crystal & space group & case & method & result \\
\hline
Ga3 N1 P2 & I$\bar{4}$m2, No. 119 & uniaxial strain ∥ [001]: -3% & r²SCAN & mean transverse strain 0.965 % \\
SrCaSi & P42/mmc & - & GGA-PBEsol & bulk modulus 34 GPa \\
Cd1 Hg1 Mg2 Te4 & I$\bar{4}$, No. 82 & - & PBEsol+D3 & elastic Debye temperature 148.6 K \\
Mg2NiAg & P4/mmm & - & GGA-PBEsol & density of states within about 0.2 eV of the Fermi level 0.452 states/eV per atom; mean Fermi velocity 6.665 10⁵ m/s; shear modulus (Hill average) 32.20 GPa; Young's modulus (Hill average) 85.52 GPa; elastic constant C11 114.4 GPa; elastic constant C12 61.94 GPa \\